Computed values

crystal; symmetry; system; theory; remark; isotropic part of the ²⁹Si hyperfine tensor [MHz]; anisotropic ²⁹Si hyperfine constant b (A∥ = a + 2b) [MHz]
4H-silicon carbide; P63mc; Rh interstitial, 4H polytype, charge +1, spin 1, about C3v symmetry, nucleus: Si with 4 C at 1.88 to 1.89 Å, 3.78 Å from the atom with the most spin, mean of 3 alike; HSE06; "the ground state is unsure; the isotropic part lacks core polarization"; -12.0; -1.11